Computed values

N-type carriers in Y2SnF8 in C2/m, monoclinic was studied in r2SCAN + SOC, where its highest power factor over relaxation time (300 K) equals 4.6 ×10¹⁰ W/(m K² s), its highest power factor over relaxation time (600 K) equals 13 ×10¹⁰ W/(m K² s) and its highest power factor over relaxation time (900 K) equals 21 ×10¹⁰ W/(m K² s).